DFT results

Within DFT-PBEsol, CdMg$_{4}$S$_{5}$ (space group I-4m2, No. 119) is found to have a directional harmonic mean hole mass ⟨1/m$_{h}$*⟩⁻¹ of 0.730 m_0.
demicheleite-(I) (BiSI) (uniaxial [100] strain of -4.5%) was studied in r²SCAN+D3(BJ), where its energy relative to the unstrained structure equals 6.312 meV/atom and its axial stress under uniaxial loading (tensile positive) equals -1.421 GPa.
SnGe (space group P3m1, No. 156) was studied in DFT (LDA), where its electronic density of states near the Fermi level (within about 0.2 eV) equals 0.512 states/eV per atom and its average v$_{F}$ equals 10.14 10⁵ m/s.
Within r²SCAN+rVV10, Li$_{2}$GeWO$_{6}$ (space group P4/m, No. 83) is found to have a ΔH$_{f}$ of -2.11 eV atom⁻¹.
LaBi (space group Fm-3m) was studied in DFT-PBEsol, where its electronic density of states near the Fermi level (within about 0.2 eV) equals 0.155 states/eV per atom, its average v$_{F}$ equals 5.285 10⁵ m/s, its G$_{H}$ equals 28.35 GPa, its Young's modulus E in the Hill approximation equals 72.18 GPa, its C11 equals 133.6 GPa and its C12 equals 12.69 GPa.
Within PBE+U, V$_{3}$Cr$_{2}$Sr$_{5}$O$_{14}$ (space group P1, No. 1) is found to have a lattice parameter along the a axis of 5.688 Å, a b of 5.707 Å and a length of lattice vector c of 11.83 Å.
Within DFT-PBE, Ti$_{2}$N$_{2}$O (space group Cmc2$_{1}$, No. 36) is found to have an elastic-constant Debye temperature T$_{D}$ of 427.0 K.
Within GFN1-xTB (tight binding), gamma-Si$_{3}$N$_{4}$ (biaxially strained by +1% in the (001) plane) is found to have an energy relative to the unstrained structure of 2.843 meV/atom and an average in-plane stress (σ$_{xx}$ + σ$_{yy}$)/2 (tensile > 0) of 4.955 GPa.